Simulation summary

Calculations on GaNiPtSc [P-6m2] with r²SCAN yield a calculated E_gap of 0.00 eV.
Calculations on ZnZr5 [P4/mmm] with MACE-MPA-0 (machine-learned potential) yield a c44 of 53.51 GPa, a ν_VRH of 0.372, a polycrystalline longitudinal elastic wave velocity vl of 4.342 km s⁻¹, a transverse sound velocity vt of the polycrystalline aggregate of 1.958 km s⁻¹ and a ΘD (elastic) of 235.3 K.
With PBEsol, we obtain for CdKSbBr5Cl [P1] a compression modulus of 13 GPa.
Calculations on Sn3In3Sr2BaH3 [R3] with PBEsol yield a calculated smallest valence-to-conduction band gap at the same k-point of 0.566 eV.
With AM05, we obtain for Ti3RuZnCd [I4/mmm] (remark: doubtful: it includes the strain energy of another functional's geometry) a formation energy referenced to the P4/mmm phases of Ti3RuZn2 and Ti3RuCd2 of 31.03 meV per atom.
With r²SCAN, we obtain for SnBa3O [Pm-3m] (on the lattice of Sr3SnO) a near-Fermi-level density of states (DOS, window half-width ≈ 0.2 eV) of 0.102 states/eV per atom.
Calculations on magnesium boron nitride [P4/mmm] with PBEsol yield a c33 of 267.8 GPa, a c44 of 20.68 GPa, a ν_VRH of 0.313, a polycrystalline longitudinal elastic wave velocity vl of 8.174 km s⁻¹, a transverse sound velocity vt of the polycrystalline aggregate of 4.266 km s⁻¹ and a ΘD (elastic) of 645.6 K.
With optB86b-vdW, we obtain for SnInZn4Zr6 [I4/mmm] a near-Fermi-level density of states (DOS, window half-width ≈ 0.4 eV) of 0.776 states/eV per atom.
In the lab, BaNb2O6 (orthorhombic) shows a density of 5.44 g/cm³ (298 K). With r²SCAN, we obtain for barium metaniobate [C2/m] a density of 4.929 g/cm³, a mean distance to the closest neighbouring atom of 1.959 Å, a lattice constant a of 9.912 Å, a lattice constant b of 3.909 Å, a length of lattice vector c of 7.852 Å and an interaxial angle β in the conventional cell of 111.9 degrees.
With LDA+SOC, we obtain for Hf2Si2TeSe [P4mm] (remark: doubtful: it includes the strain energy of another functional's geometry) a formation energy of -0.93 eV per atom.
Calculations on Ga2Se2S [Cm] (-3% biaxial strain in the (100) plane) with HSE06+D3(BJ) yield a calculated E_gap of 1.83 eV.
Calculations on Fe2LaP2 [I4/mmm] (at 6 GPa) with HSE06 yield a near-Fermi-level density of states (DOS, window half-width ≈ 0.2 eV) of 0.366 states/eV per atom.
Calculations on H2GaCl5 [P1] with r2SCAN+D3(BJ)-ATM yield a cell volume per atom of 23.3 Å^3/atom.
With PBEsol, we obtain for Au3Rb2CsBr6 [C2/m] (on the lattice of CsK2Au3Br6) an ε∞ (isotropic average) of 2.552 and a long-wavelength index of refraction (isotropic average) of 1.598.
With r²SCAN, we obtain for WMo2Pt [Ama2] (on the lattice of TiMo2Pt) a calculated E_gap of 0.00 eV.
Calculations on Co2IrTi [P4/mmm] with PBEsol+DMFT yield a long-time d-shell moment in the paramagnet (maximum over sites) of 0.330 μB, a largest instantaneous d-shell magnetic moment of 1.588 μB and a quasiparticle mass enhancement of 1.462.
Calculations on CuK2Cl [Cmcm] (on the lattice of K2CuBr) with r²SCAN (remark: doubtful: a control may not isolate what it is meant to, or may not be quite as described) yield a mean distance to the closest neighbouring atom of 2.979 Å and a mean bond length between the Cl site and its 6 nearest neighbours of 3.255 Å.
Calculations on KGeP [R3m] with LDA yield an electron effective mass m* of 0.30 m_0.
Calculations on CsCaBN2 [I-4m2] with HSE06 yield a calculated smallest valence-to-conduction band gap at the same k-point of 1.561 eV.
Calculations on BiRb2CsF6 [R3] with r2SCAN+D3(BJ)-ATM yield an ε∞ (isotropic average) of 2.222, a long-wavelength index of refraction (isotropic average) of 1.490 and a birefringence (ne − no) of -0.014.
Calculations on LaKGe2O6 [Imm2] with LDA yield a cell volume per atom of 10.7 Å^3/atom.
Calculations on TiMnSb [P4/nmm] with RPA@r2SCAN yield a formation energy of -0.36 eV per atom.
Calculations on ZnHg4S5 [I-4m2] (+0.5% uniaxial strain along [100]) with vdW-DF-cx yield a cell volume per atom of 24.0 Å^3/atom.
With PBEsol, we obtain for MgHg2Se2Te [Imm2] a calculated E_gap of 0.00 eV.
Calculations on Al4GaIn3La2 [Amm2] with PBEsol yield an average distance from In to its 5 nearest neighbors of 2.738 Å.
Calculations on GaPd3Mg2 [P-3m1] with PET-OMat-S (machine-learned potential) (remark: without LO-TO splitting) yield a maximum zone-center phonon frequency (no LO-TO splitting) of 281 1/cm.
With LDA, we obtain for NaRa2O6Br [Fm-3m] an electron effective mass m* of 0.40 m_0.
Calculations on Rb4SSe [P4/mmm] with PET-OMat-S (machine-learned potential) yield a compression modulus of 14 GPa.
Calculations on LaCN2I [P2_1/m] with HISS yield a calculated E_gap of 3.51 eV.
Calculations on WZr2Si2 [P4/mbm] with PBEsol (remark: without LO-TO splitting) yield a maximum zone-center phonon frequency (no LO-TO splitting) of 450 1/cm.
With PET-MAD-S 1.6 (machine-learned potential), we obtain for TaZr2C3 [Immm] a formation energy of -0.97 eV per atom.
Calculations on Ag5Pt [P-62m] with LDA+SOC yield a near-Fermi-level density of states (DOS, window half-width ≈ 0.2 eV) of 0.318 states/eV per atom.